DFT results

SiO2 glass, one HCl molecule, bottleneck geometry for a single cell: centre to nearest atom of the empty glass 2.22 Å, ring composition 7 Si and 7 O, shortest guest–glass separation H···O 2.04 Å by rev-vdW-DF2 on r2SCAN+rVV10 geometries (remark: not checked against measurements; a learned potential made the glass) → barrier to permeation (highest point of the easiest path through the glass, relative to the free gas) 1.40 eV, barrier to diffusion (highest point of the easiest path through the glass, relative to the lowest site) 1.77 eV